Calculated properties

DFT (r2SCAN) gives the (001) Au6CuIn2 surface in P42/mnm, #136 (8.0 Å thin film) a specific surface energy of 1.02 J m-2.
vdW-DF2 gives VW3Pd2 in P4mm, #99 a theoretical electronic band gap of 0.00 eV.
DFT (r2SCAN) predicts that a neutral Si-on-Mg antisite (next to 2 Mg, 8 Rh and 4 Si) in Mg2Rh3Si in Cmmm, #65 (36-atom simulation cell, with respect to the elemental phases) has a defect formation enthalpy ΔH_f of -0.75 eV.
hybrid DFT (HSE06) gives the (101) Fe3B2 surface in P4/mbm, #127 (7.5 Å thin film) a D(E) averaged from about 0.2 eV below to about 0.2 eV above E_F of 0.268 states/eV per atom, a spin polarisation in the vicinity of the Fermi level of -6.89 % and a largest local magnetic moment (spin contribution) of 3.072 Bohr magnetons.